DFT results

| Formula | Space group | System | Theory | Remark | CBM effective mass [m0] |
|---|---|---|---|---|---|
| HfS$_2$Br$_2$ | C2/m, monoclinic | - | SCAN+rVV10 | - | 1.34 |
| K2Sc2TeSeS2 | Cm | - | WC | doubtful | 0.67 |
| Ba$_4$N$_2$HBr | R$\bar{3}$m, rhombohedral | - | HISS | - | 0.73 |
| SnPb$_2$S$_2$Te | P$\bar{3}$m1, trigonal | - | SCAN+rVV10 | doubtful | 0.13 |
| Ga$_3$InP$_2$Sb$_2$ | C2, monoclinic | - | HSE | - | 0.08 |
| gallium selenide (GaSe$_2$) | P$\bar{1}$, triclinic | sheet, 4L | HISS | - | 0.29 |
| ScAsSe | Pnma | - | TASK | - | 0.48 |
| PbSn$_2$Cd$_3$Na$_3$K$_3$S$_{12}$ | C2, monoclinic | - | MS2 | - | 0.50 |